Computed values

Q: What does PBEsol give for TaAl$_3$ (tantalum trialuminide) (I4/mmm) (D0₂₂, (110)[1-10] shear, other stress components relaxed)?
A: The true shear stress (at 1.4% shear strain) is 1.10 GPa, the true shear stress (at 3.5% shear strain) is 2.76 GPa, the true shear stress (at 7% shear strain) is 5.42 GPa, the true shear stress (at 10.5% shear strain) is 7.75 GPa and the true shear stress (at 14% shear strain) is 9.45 GPa.

Q: What does r2SCAN give for a single interstitial Zn atom in a-Zr$_2$Al$_2$O$_7$ (total charge +2, sample mean over the set of cells) (remark: a learned potential made the glass)?
A: The Bader charge of Zn (at the start of migration) is 1.33 e, the net spin moment (at the start of migration) is 0.0 μB, the distance from Zn to its nearest atom (at the start of migration) is 1.97 Å and the strain energy of the glass (at the start of migration) is 2.37 eV.

Task: estimate the HSE06 on r2SCAN geometries result for an O atom (of a hydroxyl; neighbours Zn at 1.97 Å (which has 4 O), Zn at 2.07 Å (4 O), Zn at 2.08 Å (4 O); H at 0.973 Å; 0.97 Å from the defect) at interstitial H (charge +1; as a hydroxyl; nearest metals Zn at 2.5 Å, Zn at 2.5 Å, Zn at 2.5 Å, Zn at 2.8 Å and Zn at 2.8 Å) in amorphous gallium-zinc oxide (1:2 Ga:Zn) (remark: such values missed their lab check; a learned potential made the glass).
Answer: quadrupole coupling C_Q of ¹⁷O -5.75 MHz and field-gradient asymmetry η 0.31

Q: What does ωB97M-V/SMD//B3LYP-D4 with 12 explicit outer waters and a learned potential's vibrations give for the aqueous conversion of [Ru(H2PO4)(OH)3(H2O)2] (octahedral, triplet, ligand bound by 1 phosphoryl O, protonated at phosphoryl O ×2) to [Ru(H2PO4)(OH)3(H2O)] (trigonal bipyramidal, singlet, ligand bound by 1 phosphoryl O, protonated at phosphoryl O ×2) (balanced by liquid water; ligand, in any protonation state: phosphate) (remark: not checked against measurements; unsure by about 10 kJ/mol)?
A: The standard Gibbs energy change at 25 °C is 11.0 kJ/mol.

Q: What does rev-vdW-DF2//r2SCAN+rVV10 give for the reaction Sb(CH3)3(g) → Sb(CH3)2* + CH3* (dissociative adsorption; Sb(CH3)2 goes to the As atom and CH3 to the Ga atom) at two bonded surface atoms (bare Ga and bare As) on clean GaAs (110) facet (1.35 nm² slab cell) (remark: not checked against measurements)?
A: The adsorption energy before reaction (negative if bound) is -0.91 eV and the reaction energy (from the separated reactants to the product) is -1.14 eV.

Q: What does r2SCAN give for Sr/W co-substituted Pca2₁ HfO$_2$ (Sr on 3.12% of cation sites, W on 3.12% of cation sites) (zero stress, single Hf$_{30}$SrWO$_{64}$ SQS, homogeneous polarization switching via the tetragonal phase) (remark: not checked against measurements; probably an upper bound; the tetragonal structure is distorted)?
A: The switching barrier is 61.5 meV per formula unit.

Task: estimate the PBEsol result for polar orthorhombic (Pca21) Hf0.5Zr0.5O2 with Al on 3.12% of the cation sites and P on 3.12% of the cation sites (stress-free, one quasi-random Hf15Zr15AlPO64 cell, uniform polarization reversal with oxygen crossing the cation planes, through Pbcm) (remark: the same calculation in r2SCAN+rVV10 missed its lab check; real films switch at far lower fields).
Answer: intrinsic coercive field from the path's steepest slope (forward) 24.1 MV/cm and intrinsic coercive field from the path's steepest slope (backward) 24.9 MV/cm

Task: estimate the ωB97M-V//ωB97X-D3(BJ) result for the gas-phase ligand exchange Ti(N(CH3)2)3Cp + Zn(C2H5)2 → Ti(N(CH3)2)2(C2H5)Cp + Zn(N(CH3)2)(C2H5) (remark: not checked against measurements; part of the path wasn't followed, so the barrier may be higher).
Answer: transition-state enthalpy at 298 K (relative to the separated reactants, singlet path) 70.4 kJ/mol

Q: What does r2SCAN+rVV10 give for the removal of one surface atom as Ta(g) on cubic TaN(100) from a bare start, with 7.8 N per nm² substituted, each by 3 F (lateral cell area of 0.77 nm²) (remark: not checked against measurements; a rebuilt layer, which a real surface needn't reach; an upper bound; r2SCAN+rVV10's magnetism here may be an artefact; the slab may be too thin; the starting surface has a lower form)?
A: The removal energy (at the easiest site found, with any ligands taken from the surface) is 10.70 eV.

Q: What does HSE06 on r2SCAN geometries give for an O atom (bonded to 2 In and 1 Ga; 3.99 Å from the defect) at interstitial H (charge +1; as a hydroxyl; nearest metals In at 2.5 Å, Ga at 2.5 Å, Ga at 2.7 Å, Ga at 3.1 Å and Ga at 3.1 Å) in amorphous indium-gallium oxide (1:1 In:Ga) (remark: such values missed their lab check; a learned potential made the glass; includes a lasting rearrangement of the glass)?
A: The quadrupole coupling C_Q of ¹⁷O is 6.00 MHz.

Task: estimate the HISS result for bismuth at a substitutional site next to antimony at a substitutional site in elemental silicon-I (overall spin moment 1 μB when the defect charge is +1, 0 μB when it is 0) (remark: it has rearranged away from the named sites; the pair isn't bound at some charges; one vibration describes it poorly; from an extrapolated curve; such values missed their lab check).
Answer: Huang Rhys factor (charge 0, from the geometry of charge +1) 31

Task: estimate the binary-encounter-Bethe (BEB) theory on Hartree-Fock orbitals with an ωB97M-V threshold result for gaseous Fe(CO)3(PH3) (name: tricarbonyl(phosphine)iron) (remark: not checked against measurements; a ground state's spin is unsure).
Answer: electron-impact ionization rate coefficient (Maxwellian electrons, kT = 2 eV) 6.1e-16 m³/s, electron-impact ionization rate coefficient (Maxwellian electrons, kT = 3 eV) 3.2e-15 m³/s and electron-impact ionization rate coefficient (Maxwellian electrons, kT = 5 eV) 1.7e-14 m³/s